reaction Co(iPr-dad)2(g) + 2 SiH3CH3(g) → CoSi2(s) + 2 CH3CCH(g) + 4 C2H4(g) + 4 HCN(g) + 8 H2(g), iPr-dad: 1,4-diisopropyl-1,4-diazabutadiene by rev-vdW-DF2 (remark: this method missed its lab check, putting depositions too far uphill) => electronic energy change of the reaction, ΔE 13.62 eV, Gibbs free energy of reaction at 200 °C and 1 bar partial pressure of each gas 1.28 eV, Gibbs free energy of reaction at 300 °C and 1 bar partial pressure of each gas -0.88 eV, Gibbs free energy of reaction at 400 °C and 1 bar partial pressure of each gas -3.06 eV